Computed values

[PBE] Ti2NbN3 (001) surface (space group I4/mmm, No. 139), 19.2 Å film: DOS within ~0.2 eV of EF = 0.436 states/eV per atom
[PBE] double perovskite LiLa2TaO6 (010) surface, 11.5 Å film (remark: doubtful: it includes the strain energy of another functional's geometry): surface formation energy = 0.93 J m⁻²
[PBE+D3] In3GaAl4P6As2 (space group Pm): theoretical energy band gap = 0.95 eV
[r2SCAN] antifluorite potassium telluride, Sb incorporated on the Te sublattice (Sb_Te), 1 in 8: lattice constant a = 8.211 Å, avg. dopant–NN distance (8 neighbors) = 3.597 Å, atomic volume change ΔΩ/Ω0 = 0.919 %
[PBE] LiFe2ZnAs2 (space group Pmma), (110) surface, 7.7 Å film (remark: doubtful: it includes the strain energy of another functional's geometry): surface formation energy = 1.19 J m⁻²
[optB88-vdW] InGa5N6 (space group R3, No. 146), neutral Ga vacancy defect (Vac_Ga) (site 2 of 3), 24-atom cell: total magnetization of the cell = 3 μ_B, highest spin moment of any atom = 0.642 μ_B
[PBE] ordered Ge2Sn0.5Si0.5N4 (space group Pm, No. 6): CBM effective mass = 0.24 mₑ
[BLYP] PdNi5Al6 (001) surface (space group C2/m, No. 12), 6.1 Å film: work function Φ = 4.08 eV
[PBE] TiSi (titanium monosilicide) (space group Cmmm, No. 65), (010) face, 16.4 Å film: work function Φ = 3.58 eV
[PBE0@PBE] SnSSe (space group P-3m1, No. 164), two-dimensional structure, 3 layers: theoretical Eg (direct) = 2.600 eV
[SevenNet-0 (machine-learned potential)] RuIr (11-20) surface (space group P-6m2, No. 187), 4.1 Å film: surface formation energy = 2.95 J m⁻²
[PBE] NbMoN2 (space group P-6m2, No. 187), W incorporated on the Mo sublattice (W_Mo), 1 in 9: DOS within ~0.4 eV of EF = 0.414 states/eV per atom
[PBEsol] TaMoN2, (10-10) film, about 8 Å thick: theoretical energy band gap = 0.00 eV
[PBEsol] ordered Hf0.5Zr0.5O2 (space group P-4m2, No. 115), neutral Hf vacancy defect (Vac_Hf), 24-atom cell: total magnetization of the cell = 4 μ_B, highest spin moment of any atom = 0.554 μ_B
[rVV10] PtMo3Te2Se6 (space group Pm, No. 6): theoretical energy band gap = 0.00 eV
[r2SCAN] CdHgZnTe3 (space group P3m1, No. 156), neutral Cd vacancy defect (Vac_Cd), 24-atom cell: average outward displacement of the defect's nearest neighbors = -0.252 Å, displacement d_max of the most displaced host atom = 0.320 Å
[PBE] wurtzite cadmium telluride (10-10) surface (space group P6_3mc, No. 186), 8.1 Å film: average nearest-neighbour interatomic distance = 2.783 Å, slab thickness between the outermost nuclei = 5.943 Å, min. internuclear distance = 2.737 Å
[LDA] monoclinic indium monoselenide, two-dimensional structure, 3 layers: IP = 5.70 eV
[r2SCAN] wurtzite AlN (space group P63mc), C substituting for N, 12.5% C: total magnetization of the cell = 1 μ_B, highest spin moment of any atom = 0.345 μ_B
[PBEsol] Na3AsSe3 (space group P2_13, No. 198), Si incorporated on the As sublattice (Si_As), 1 in 4: total magnetization of the cell = 1 μ_B, highest spin moment of any atom = 0.190 μ_B
[r2SCAN+rVV10] rutile TiO2 (space group P42/mnm), (100) surface, 11.6 Å film: theoretical energy band gap = 2.42 eV [experimental value: bulk TiO2 (rutile, P42/mnm): band gap 3.0 eV (direct)]
[r2SCAN] Ta2NbRu9 (space group Cmmm, No. 65), Pt incorporated on the Ru sublattice (Pt_Ru) (site 2 of 4), 11.1% Pt: lattice constant a = 5.485 Å, lattice constant b = 16.48 Å, cell length c = 3.889 Å, avg. dopant–NN distance (12 neighbors) = 2.765 Å, atomic volume change ΔΩ/Ω0 = 0.568 %
[r2SCAN+rVV10] SiSSe (space group P3m1, No. 156), two-dimensional structure, 5 layers (remark: doubtful): IP = 6.26 eV
[r2SCAN] Ag11CuSn4 (space group Fmm2, No. 42), neutral Sn vacancy defect (Vac_Sn) (site 1 of 2), 32-atom cell, from the pure elements (remark: doubtful): E_form = 0.84 eV